{"formula": "Ni3La2", "sg": "Cmce", "case": "(0 1 0)-oriented surface", "xc": "RPBE", "energy of oxygen adsorption with the revised Perdew–Burke–Ernzerhof (RPBE) functional [eV]": -2.617}
{"formula": "FeSi-type ZrSb", "case": "(2 0 1)-oriented surface, slab: large", "xc": "RPBE", "energy of oxygen adsorption with the revised Perdew–Burke–Ernzerhof (RPBE) functional [eV]": -2.27}
{"formula": "alpha-Pd3Mg", "sg": "I4/mmm", "case": "(1 1 4)-oriented surface, slab: large", "xc": "RPBE", "energy of oxygen adsorption with the revised Perdew–Burke–Ernzerhof (RPBE) functional [eV]": 0.99, "ΔE_ads(CO) at the RPBE level [eV]": -1.75, "RPBE adsorption energy of O relative to that of CO [eV]": 2.749}
{"formula": "TbFe4Al8", "sg": "I4/mmm", "case": "(100) surface", "xc": "RPBE", "energy of oxygen adsorption with the revised Perdew–Burke–Ernzerhof (RPBE) functional [eV]": -1.66, "energy of nitrogen adsorption with the revised Perdew–Burke–Ernzerhof (RPBE) functional [eV]": -1.31, "RPBE adsorption energy of N relative to that of O [eV]": 0.35}
{"formula": "Ga2Fe3Mn3", "sg": "Pmmm", "case": "(1 1 2)-oriented surface", "xc": "RPBE", "energy of oxygen adsorption with the revised Perdew–Burke–Ernzerhof (RPBE) functional [eV]": -0.858}
{"formula": "B2 AlCo", "sg": "Pm-3m", "case": "(1 1 0)-oriented surface", "xc": "RPBE", "energy of oxygen adsorption with the revised Perdew–Burke–Ernzerhof (RPBE) functional [eV]": -0.39, "energy of carbon adsorption with the revised Perdew–Burke–Ernzerhof (RPBE) functional [eV]": 1.93, "RPBE adsorption energy of C relative to that of O [eV]": 2.323}
{"formula": "Sn2Cu2Sr", "sg": "C2/m", "case": "(4 0 -1)-oriented surface", "xc": "RPBE", "energy of oxygen adsorption with the revised Perdew–Burke–Ernzerhof (RPBE) functional [eV]": -0.59, "ΔE_ads(CO) at the RPBE level [eV]": -0.64, "RPBE adsorption energy of O relative to that of CO [eV]": 0.05}
{"formula": "Mn", "sg": "P4_132", "case": "(1 0 0)-oriented surface", "xc": "RPBE", "remark": "relaxed again to a volume 13% smaller than its try's", "energy of oxygen adsorption with the revised Perdew–Burke–Ernzerhof (RPBE) functional [eV]": -1.44, "energy of carbon adsorption with the revised Perdew–Burke–Ernzerhof (RPBE) functional [eV]": 0.84, "RPBE adsorption energy of C relative to that of O [eV]": 2.28}
{"formula": "HfGa", "sg": "Pbcm", "case": "(100) surface", "xc": "RPBE", "energy of oxygen adsorption with the revised Perdew–Burke–Ernzerhof (RPBE) functional [eV]": -1.24, "ΔE_ads(CO) at the RPBE level [eV]": -1.50, "RPBE adsorption energy of O relative to that of CO [eV]": 0.26}
{"formula": "SnCu2Li", "sg": "P6_3/mmc", "case": "(11-20)-oriented surface", "xc": "RPBE", "energy of oxygen adsorption with the revised Perdew–Burke–Ernzerhof (RPBE) functional [eV]": -0.154}
{"formula": "Ta4Nb4Ru", "sg": "I4/mmm", "case": "(110) surface", "xc": "RPBE", "energy of oxygen adsorption with the revised Perdew–Burke–Ernzerhof (RPBE) functional [eV]": -2.36}
{"formula": "Mn4Ce3Ge4", "sg": "Immm", "case": "(0 0 1)-oriented surface", "xc": "RPBE", "energy of oxygen adsorption with the revised Perdew–Burke–Ernzerhof (RPBE) functional [eV]": -2.60, "energy of nitrogen adsorption with the revised Perdew–Burke–Ernzerhof (RPBE) functional [eV]": -1.94, "RPBE adsorption energy of N relative to that of O [eV]": 0.653}
{"formula": "BaMg2In2", "sg": "I4/mmm", "case": "(103) surface", "xc": "RPBE", "energy of oxygen adsorption with the revised Perdew–Burke–Ernzerhof (RPBE) functional [eV]": -0.83}
{"formula": "D019 PtCo3", "case": "(0001)-oriented surface", "xc": "RPBE", "energy of oxygen adsorption with the revised Perdew–Burke–Ernzerhof (RPBE) functional [eV]": 0.17, "ΔE_ads(CO) at the RPBE level [eV]": -1.26, "RPBE adsorption energy of O relative to that of CO [eV]": 1.44}
{"formula": "Al2FeO4", "sg": "Fd-3m", "case": "(1 0 0)-oriented surface", "xc": "RPBE", "energy of oxygen adsorption with the revised Perdew–Burke–Ernzerhof (RPBE) functional [eV]": 0.47, "energy of chlorine adsorption with the revised Perdew–Burke–Ernzerhof (RPBE) functional [eV]": -1.86, "RPBE adsorption energy of O relative to that of Cl [eV]": 2.33}
{"formula": "AlY2Ge3", "sg": "Pnma", "case": "(1 0 0)-oriented surface", "xc": "RPBE", "energy of oxygen adsorption with the revised Perdew–Burke–Ernzerhof (RPBE) functional [eV]": -1.359}
{"formula": "Pd2MgSb", "sg": "Fm-3m", "case": "(1 1 0)-oriented surface", "xc": "RPBE", "energy of oxygen adsorption with the revised Perdew–Burke–Ernzerhof (RPBE) functional [eV]": 0.71, "energy of carbon adsorption with the revised Perdew–Burke–Ernzerhof (RPBE) functional [eV]": 3.98, "RPBE adsorption energy of C relative to that of O [eV]": 3.268}
{"formula": "CuTiTe2", "sg": "P21/m", "case": "(10-1) surface", "xc": "RPBE", "energy of oxygen adsorption with the revised Perdew–Burke–Ernzerhof (RPBE) functional [eV]": -0.439, "ΔE_ads(OOH) at the RPBE level [eV]": 2.88, "RPBE adsorption energy of O relative to that of OOH [eV]": -3.32}
{"formula": "W5Nb3", "sg": "Im-3m", "case": "(1 1 0)-oriented surface", "xc": "RPBE", "energy of oxygen adsorption with the revised Perdew–Burke–Ernzerhof (RPBE) functional [eV]": -1.896}
{"formula": "Zn2PdCa2", "sg": "Immm", "case": "(0 0 1)-oriented surface", "xc": "RPBE", "remark": "relaxed again to a volume 9% larger than its try's", "energy of oxygen adsorption with the revised Perdew–Burke–Ernzerhof (RPBE) functional [eV]": -1.53}
{"formula": "CaAl2Ge2", "sg": "I4/mmm", "case": "(001) surface", "xc": "RPBE", "energy of oxygen adsorption with the revised Perdew–Burke–Ernzerhof (RPBE) functional [eV]": -0.312}
{"formula": "TaZr3C2N2", "sg": "R-3m", "case": "(01-18)-oriented surface", "xc": "RPBE", "energy of oxygen adsorption with the revised Perdew–Burke–Ernzerhof (RPBE) functional [eV]": -0.706}
{"formula": "Ga4Fe3", "sg": "C2/m", "case": "(2 0 -1)-oriented surface", "xc": "RPBE", "energy of oxygen adsorption with the revised Perdew–Burke–Ernzerhof (RPBE) functional [eV]": -0.14, "energy of carbon adsorption with the revised Perdew–Burke–Ernzerhof (RPBE) functional [eV]": 2.42, "RPBE adsorption energy of C relative to that of O [eV]": 2.556}
{"formula": "Rh3Te2", "sg": "Cmcm", "case": "(1 1 0)-oriented surface", "xc": "RPBE", "energy of oxygen adsorption with the revised Perdew–Burke–Ernzerhof (RPBE) functional [eV]": 1.402, "ΔE_ads(OOH) at the RPBE level [eV]": 3.88, "RPBE adsorption energy of O relative to that of OOH [eV]": -2.48}
{"formula": "Mo3Co2N", "sg": "P4132", "case": "(110) surface", "xc": "RPBE", "energy of oxygen adsorption with the revised Perdew–Burke–Ernzerhof (RPBE) functional [eV]": -1.12, "energy of carbon adsorption with the revised Perdew–Burke–Ernzerhof (RPBE) functional [eV]": 1.00, "RPBE adsorption energy of C relative to that of O [eV]": 2.12}
{"formula": "Al2CaSi2", "sg": "I4/mmm", "xc": "RPBE", "remark": "−1.26 eV on another face", "energy of oxygen adsorption with the revised Perdew–Burke–Ernzerhof (RPBE) functional [eV]": -1.884}
{"formula": "NbHf2C2", "sg": "C2/c", "case": "(1 0 -1)-oriented surface", "xc": "RPBE", "energy of oxygen adsorption with the revised Perdew–Burke–Ernzerhof (RPBE) functional [eV]": -2.893}
{"formula": "Zn4Mg6Ac", "sg": "P-6m2", "xc": "RPBE", "energy of oxygen adsorption with the revised Perdew–Burke–Ernzerhof (RPBE) functional [eV]": -2.31}
{"formula": "Fe4CoAl5", "sg": "P4/mmm", "case": "(105) surface", "xc": "RPBE", "energy of oxygen adsorption with the revised Perdew–Burke–Ernzerhof (RPBE) functional [eV]": -1.10, "energy of nitrogen adsorption with the revised Perdew–Burke–Ernzerhof (RPBE) functional [eV]": -0.85, "RPBE adsorption energy of N relative to that of O [eV]": 0.255}
{"formula": "In3Pt7", "sg": "C2/m", "case": "(1 0 0)-oriented surface", "xc": "RPBE", "energy of oxygen adsorption with the revised Perdew–Burke–Ernzerhof (RPBE) functional [eV]": 1.60, "ΔE_ads(CO) at the RPBE level [eV]": -1.25, "RPBE adsorption energy of O relative to that of CO [eV]": 2.847}
{"formula": "TiHoGe", "sg": "P4/nmm", "case": "(1 0 0)-oriented surface, slab: large", "xc": "RPBE", "energy of oxygen adsorption with the revised Perdew–Burke–Ernzerhof (RPBE) functional [eV]": -3.362}
{"formula": "Ta3HfSi2", "sg": "Fmm2", "xc": "RPBE", "remark": "−1.86 eV on another face", "energy of oxygen adsorption with the revised Perdew–Burke–Ernzerhof (RPBE) functional [eV]": -2.503}